First-principles data

| Compound | Space group | Case | Functional | Remark | Surface formation energy [J m⁻²] |
|---|---|---|---|---|---|
| (110) CaPtAl4 surface | Cmcm | 8.1 Å film | PET-OMAD-S (machine-learned potential) | - | 1.21 |
| Mg2CdZn2S5 | I-4m2 | (100) surface, 5.9 Å film | AM05 | doubtful: it includes the strain energy of another functional's geometry | 0.59 |